Computed values

Compound & Symmetry & Method & Result \\
\hline
Ti$_{4}$CoBi$_{2}$ & I4/mcm & r²SCAN & absolute value of the spin moment μ$_{S}$ at the Ti site (SOC included) 0.42 μ_B \\
W$_{3}$Cr$_{2}$ & P4/mmm & r²SCAN & absolute value of the spin moment μ$_{S}$ at the Cr site (SOC included) 0.24 μ_B; spin contribution to the total magnetic moment with SOC 0.21 μB per formula unit \\
Na$_{2}$Ni$_{2}$NpTe$_{4}$ & C2/m & r2SCAN+rVV10 & absolute value of the spin moment μ$_{S}$ at the Ni site (SOC included) 0.80 μ_B; absolute value of the spin moment μ$_{S}$ at the Np site (SOC included) 3.39 μ_B; spin contribution to the total magnetic moment with SOC 1.48 μB per formula unit \\
W$_{4}$Cr$_{5}$ & I4/mmm & r²SCAN & absolute value of the spin moment μ$_{S}$ at the W site (SOC included) 0.45 μ_B \\